Calculations on the CH2OH adsorbate on the Ru(0001) slab with a pre-existing adlayer of 1.3 Cp rings/nm² (surface cell area 1.59 nm²) with optB88-vdW//rev-vdW-DF2 (remark: the same calculation in rev-vdW-DF2 missed its lab check on clean surfaces; the clean surface's cell may differ in width) yield a change in adsorption energy from the clean surface (positive if weaker) of 0.04 eV.
Calculations on H2O2 adsorbed on the Rh(111) surface precovered with 3.0 × 10^14 CH2CHCH2/cm² (surface cell area 1.01 nm²) with rev-vdW-DF2 (remark: this method missed its lab check on clean surfaces; an adsorbed state may be short-lived) yield a change in adsorption energy from the clean surface (positive if weaker) of 0.04 eV.
Calculations on the BH2 adsorbate on the Mo(110) slab with a pre-existing adlayer of 2.3 Cp rings/nm² (surface cell area 1.75 nm²) with r2SCAN+rVV10//rev-vdW-DF2 (remark: the same calculation in rev-vdW-DF2 missed its lab check on clean surfaces; the clean surface's cell may differ in width) yield a change in adsorption energy from the clean surface (positive if weaker) of -0.12 eV.